With HISS, we obtain for O_i near the a-SiO<sub>2</sub>/a-InGaZnO<sub>4</sub> interface (3.2 Å into the amorphous InGaZnO4 from interface 2, bonded to 2 In + 1 O at charge +1, bonded to 3 In + 1 Zn at charge -2) (remark: one site in one model; a metastable level in HSE06; the same calculation in HSE06 missed its lab check) a thermodynamic charge-state transition energy (-1/-2) measured from the valence band top of amorphous InGaZnO<sub>4</sub> of 2.02 eV.
Calculations on an O vacancy next to 2 substitutional N on 2 neighboring O sites, near the interface of amorphous Al<sub>2</sub>O<sub>3</sub> on amorphous InGaZnO<sub>4</sub> (1.5 Å into the amorphous InGaZnO4 from interface 1) with HSE (remark: one site in one model; one charge is only metastable; the glass itself may hold the carrier; this method missed its lab check) yield a thermodynamic charge-state transition energy (+2/+1) measured from the valence band top of amorphous InGaZnO<sub>4</sub> of 3.02 eV.